First-principles data

PBEsol gives a neutral lattice vacancy in alpha-Ti [P6₃/mmc] (periodic cell with 36 atoms) a DOS near E_F (about ±0.4 eV) of 1.246 states/eV per atom.
PBE predicts that an In substitutional on Pd in Pt₂Pd₂GeSn [Pmmm] (12.5% In-doped) has a DOS near E_F (about ±0.4 eV) of 0.339 states/eV per atom.
r2SCAN predicts that a neutral B antisite on the Ni site in FeNiB [Ima2] (periodic cell with 24 atoms) has a DOS near E_F (about ±0.4 eV) of 0.489 states/eV per atom, a spin polarization ratio near the Fermi energy of -45.28 %, a net spin magnetization integrated over the cell of 19.15 μ_B and a maximum site-projected spin moment of 2.447 μ_B.
PBEsol predicts that a neutral Nb-site vacancy (site 5 of 5) in TaNb₅C₂N₄ [P1] (periodic cell with 24 atoms) has a DOS near E_F (about ±0.4 eV) of 0.345 states/eV per atom.
revPBE+D3 gives AlGaCO [Pm] a DOS near E_F (about ±0.4 eV) of 0.103 states/eV per atom.
PBEsol predicts that a neutral In-site vacancy in InAlNSb [R3m] (periodic cell with 28 atoms) has a DOS near E_F (about ±0.4 eV) of 0.193 states/eV per atom.
PBEsol predicts that Zr₂CN [Pmmm] (biaxial ε_∥ = +3% in (100) ∥ {110}_cubic) has a DOS near E_F (about ±0.4 eV) of 0.260 states/eV per atom.
PBE+D3(BJ) predicts that NbW₃Te₈ [Pm] has a DOS near E_F (about ±0.4 eV) of 0.313 states/eV per atom.
r2SCAN gives a Zr substitutional on Ti in B2 TiRu (1 out of 16) a DOS near E_F (about ±0.4 eV) of 0.249 states/eV per atom.
LDA predicts that a Cd substitutional on In (site 2 of 2) in Sc₃In₂Ga₃ [P6̄m2] (25% Cd-doped) has a DOS near E_F (about ±0.4 eV) of 0.840 states/eV per atom.
rev-vdW-DF2 gives ZrTa2C3 [Pmmn] (remark: doubtful) a DOS near E_F (about ±0.4 eV) of 0.285 states/eV per atom.
LDA predicts that YTaSe₆ [Pm] has a DOS near E_F (about ±0.4 eV) of 0.286 states/eV per atom.
LDA predicts that a Pt substitutional on Au in PdAu [R3̄m] (25% Pt doping, in-plane biaxial strain of +1%, (0001) orientation (pseudocubic {111})) (remark: doubtful) has a DOS near E_F (about ±0.4 eV) of 0.940 states/eV per atom.
LDA predicts that CaAs₃ [C2/m] has a DOS near E_F (about ±0.4 eV) of 0.136 states/eV per atom.
PBE gives a Mg substitutional on Al in Ga₂AlN₂As [P3m1] (1 out of 4) a DOS near E_F (about ±0.4 eV) of 0.095 states/eV per atom.
r2SCAN predicts that a neutral S-site vacancy (site 2 of 5) in W₂V₂S₅Te₃ [Cm] (periodic cell with 24 atoms) has a DOS near E_F (about ±0.4 eV) of 0.388 states/eV per atom, a spin polarization ratio near the Fermi energy of -8.98 %, a net spin magnetization integrated over the cell of 3.234 μ_B and a maximum site-projected spin moment of 0.758 μ_B.